First-principles data

Within HISS, Ti replacing Si near the interface of a SiO2 overlayer on Si3N4 (d = 1.1 Å from interface 2 into a-SiO2, first shell 1 N / 3 O) (remark: one site in one model; shallow levels aren't counted) is found to have a stable defect charge at EF − EV = 0, with EV that of a-Si3N4 of 0.00 e and a q at EF = E_CBM of amorphous Si3N4 of -1 e.